- Ag4Mg5Tl (space group P4/mmm), +4.5% biaxial strain in the (001) plane: r²SCAN calculated band-gap energy 0.00 eV
- Sr2CoN2O8 (space group C2/m, monoclinic), at 8 GPa: HSE net magnetization 0.08 μB/atom
- C6H8N10O10 (space group P-1, triclinic), +1% biaxial strain in the (001) plane, other dimensions held: rVV10 strain energy per atom 0.389 meV atom⁻¹, average in-plane normal stress (+ tensile, − compressive) 0.609 GPa
- Zn2PbSe4 (space group I-42m, tetragonal): ωB97X (remark: doubtful) calculated lowest direct bandgap 5.292 eV
- ScSi2 (space group I4_1/amd, tetragonal): r²SCAN density of states within about 0.2 eV of the Fermi energy 0.372 states/eV per atom
- Ta5Mn (space group Cmmm, orthorhombic): optB88-vdW density of states within about 0.2 eV of the Fermi energy 1.007 states/eV per atom
- Sn5Se2I6 (space group C2/m, monoclinic), on the lattice of Pb5Se2I6: rev-vdW-DF2 reciprocal of the direction-averaged inverse hole effective mass 1.143 m0
- ZrB (space group Pnma, orthorhombic): MS-B86bl mean atomic volume 13.6 Å³/atom